Computed values

DFT-LDA gives FeCoB2 (I-4m2) (biaxially strained by -0.75% in the (001) plane) a net magnetization of 0.4 Bohr magnetons per atom.
GGA-PBEsol predicts that ordered VTa0.5Nb0.5O4 (Imm2) (in the ferromagnetic phase) has a net magnetization of 0.3 Bohr magnetons per atom.
PBE+U gives Sr4NiMoO8 (Cmmm) a net magnetization of 0.1 Bohr magnetons per atom.
GGA-PBEsol gives VPd3Ni2SiGe2 (Pm) a net magnetization of 0.1 Bohr magnetons per atom.
GGA-PBEsol predicts that MnFePtNi5 (Immm) has a net magnetization of 1.2 Bohr magnetons per atom.
RPBE predicts that CrTiZrN3 (P3m1) has a net magnetization of 0.4 Bohr magnetons per atom.
Experiment gives Fe (bcc α) a saturation moment per atom of 2.2 μB. r²SCAN+rVV10 predicts that Fe (Fm-3m) (spins ferromagnetic) (remark: doubtful) has a net magnetization of 2.8 Bohr magnetons per atom.
r²SCAN gives CsNaMnO2 (Cccm) a net magnetization of 0.0 Bohr magnetons per atom.